rev-vdW-DF2 gives the elementary step Ti(NH)F2* → TiNF2* + H* at the N/Ti-terminated (100) surface of TiN (remark: this method missed its lab check) an activation barrier from the adsorbed reactant of 1.19 eV.

optB88-vdW//rev-vdW-DF2 gives the dissociation of adsorbed Ir(CH2CHCH2) into adsorbed Ir(CH2CCH2) and H on Ir(211) (remark: the same calculation in rev-vdW-DF2 missed its lab check) an activation barrier from the adsorbed reactant of 0.79 eV.

r²SCAN+rVV10//rev-vdW-DF2 predicts that the dissociation of adsorbed CO2 into adsorbed CO and O on Ru(0001) (remark: the same calculation in rev-vdW-DF2 missed its lab check) has an activation barrier from the adsorbed reactant of 0.40 eV and an energy of the transition state relative to the gas-phase reactant of -0.34 eV.

RPBE//rev-vdW-DF2 predicts that MoO2(ads) → MoO(ads) + O(ads) on Si-terminated tetragonal MoSi2(112) (remark: a much lower path may exist) has an activation barrier from the adsorbed reactant of 1.38 eV.